DFT results

1. amorphous indium gallium zinc oxide with an atomic ratio of In:Ga:Zn = 5:1:6, O atom (neighbours Zn at 1.95 Å (which has 4 O), Zn at 1.97 Å (4 O), Zn at 1.97 Å (4 O), Zn at 2.13 Å (4 O); 2.77 Å from the defect) at interstitial H (charge -1; as H on metal; nearest metals Zn at 1.7 Å, Zn at 1.8 Å, Zn at 2.9 Å, Zn at 2.9 Å and In at 3.1 Å): HSE06 on r2SCAN geometries (remark: such values missed their lab check; a learned potential made the glass; usually not the lowest form at this charge; the sign means little, as η is near 1) ¹⁷O quadrupole coupling constant (C_Q) -2.77 MHz, EFG asymmetry parameter η 0.95